DFT results

formula & space group & system & method & result \\
\hline
Pt2Si3 & No. 194 & - & MACE-MPA-0 (machine-learned potential) & volume 16.0 Å³/atom \\
ScHO2 & No. 36 & isolated sheet, 2-layer slab & vdW-DF-cx & ionization energy 5.68 eV \\